DFT results

1. Sb4SiSe2S6 in R3m: MN15-L photon energy at which the absorption coefficient reaches 10 μm⁻¹ 2.082 eV, reflectance (589 nm) 33.72 %, index of refraction n for 589 nm light 3.701, absorption index k at 589 nm 0.486, index of refraction n for 193 nm light 1.578, absorption index k at 193 nm 2.086